Calculated properties

When La at the Σ7 (321)[-111] symmetric tilt grain boundary in bcc Mo (substituting for Mo 2.0 Å from the boundary plane, one solute atom per 0.93 nm²) is calculated with r²SCAN (remark: this method missed its lab check), the energy change on moving the solute from a substitutional site in bulk Mo to the segregation site is -0.99 eV.